crystal & space group & system & method & remark & result \\
\hline
Ni2Al3 & P-3m1 & dissolved Co, rich limits set by the pure elements or spontaneous vacancies, ignoring other compounds & optB86b-vdW on r2SCAN geometries & the same calculation in r2SCAN missed its lab check & activation energy for Ni-vacancy-mediated diffusion at equilibrium under Ni-rich conditions, referenced to the most stable site 4.64 eV; equilibrium activation energy Q for diffusion via Ni vacancies in the Al-rich limit, measured from its lowest-energy site 3.09 eV \\
Ni3Si & Pm-3m, no. 221 & Mn impurity, chemical-potential range limited by precipitation of the pure elements or by vacancies forming spontaneously, without other compounds as competing phases & DFT-r2SCAN & this method missed its lab check; this route is in doubt & activation energy for Ni-vacancy-mediated diffusion at equilibrium under Ni-rich conditions, referenced to the most stable site 3.11 eV; equilibrium activation energy Q for diffusion via Ni vacancies in the Si-rich limit, measured from its lowest-energy site 2.08 eV \\